We ran r²SCAN+rVV10 on NH₂ on trimethylsilylated α-cristobalite SiO₂(101) (2.4 OSiMe3 and 2.4 OH per nm²) (coverage 0.61 per nm², intact) (remark: one of several forms of this termination; at best metastable, as a reacted form is lower in r2SCAN+rVV10) and found that its shortest H···N hydrogen-bond distance (surface O-H donor) is 1.70 Å and its largest adsorption-induced change in N-H bond length is -0.004 Å.